{"compound": "Cs2InSbBrCl5", "space_group": "I4mm", "method": "DFT (PBE)", "energy of formation [eV/atom]": -1.4}
{"compound": "Zn5Ga", "space_group": "R32", "method": "DFT (PBE)", "energy of formation [eV/atom]": 0.0}
{"compound": "Tm3Co4Ga4", "space_group": "Immm", "method": "DFT (PBE)", "energy of formation [eV/atom]": -0.4}
{"compound": "Al2AsSb", "space_group": "P3m1", "system": "-1% isotropic strain within the (0001) plane", "method": "DFT (PBEsol)", "lowest optical phonon at the zone centre (negative if imaginary) [cm⁻¹]": 51.41}
{"compound": "elpasolite cesium sodium indium chloride", "system": "-0.8% isotropic strain within the (001) plane", "method": "DFT (PBEsol)", "lowest optical phonon at the zone centre (negative if imaginary) [cm⁻¹]": 16.41, "mean electronic relative permittivity": 2.992, "long-wavelength refractive index (mean over directions)": 1.730, "birefringence (extraordinary less ordinary index)": 0.001}
{"compound": "TiSSe", "system": "isolated sheet, -1.2% in-plane biaxial strain", "method": "DFT (PBE)", "remark": "doubtful", "work function [eV]": 5.5}
{"compound": "Nb3W4Mo", "space_group": "Cmm2", "method": "DFT (PBE)", "longest distance from W to its first shell of neighbours [Å]": 3.236}
{"compound": "Ge3Si3N8", "space_group": "C2", "method": "PET-MAD-S 1.6 (machine-learned potential)", "energy of formation [eV/atom]": -0.7}